{"compound": "WS2 on GeH", "method": "HSE06 with r2SCAN's spin-orbit shift", "computed band gap E_g of GeH [eV]": 1.95, "computed band gap E_g of WS₂ [eV]": 2.04}
{"compound": "ScPt(110)/HfGe₂(021)", "method": "r2SCAN+rVV10", "work of separation (WoS) [J/m²]": 2.25, "shortest distance across the interface [Å]": 2.47, "contact potential difference Φ(ScPt) − Φ(HfGe₂) [eV]": -0.989}
{"compound": "Ti₈C₅(0001)/MoSi₂(001), coincidence cell 2", "method": "r2SCAN+rVV10", "work of separation (WoS) [J/m²]": 4.56, "shortest distance across the interface [Å]": 2.40, "contact potential difference Φ(Ti₈C₅) − Φ(MoSi₂) [eV]": 0.0433}
{"compound": "KHgF₃(100) covered by NiSi(001)", "method": "r2SCAN+rVV10 with HSE06 band edges", "remark": "this method failed a lab check: a barrier's change between two metals on one substrate", "n-type barrier height [eV]": -0.0724, "p-type barrier height [eV]": 2.24}
{"compound": "Pnma SrSnO3(010) on Fm-3m CrN(100)", "method": "r2SCAN+rVV10", "work of separation (WoS) [J/m²]": 3.04, "shortest distance across the interface [Å]": 2.05, "interface dipole Δ [eV]": -0.615}
{"compound": "TaN(101̄0) [P6̄m2]/TaRu(101)", "method": "r2SCAN+rVV10", "work of separation (WoS) [J/m²]": 3.12, "shortest distance across the interface [Å]": 2.03, "contact potential difference Φ(TaN) − Φ(TaRu) [eV]": 0.864}
{"compound": "CH on ZrSeS", "method": "r2SCAN+rVV10 with HSE06 band edges", "remark": "unreliable, as it has next to no gap", "conduction band offset ΔE_c (positive if lower in ZrSeS) [eV]": 3.51}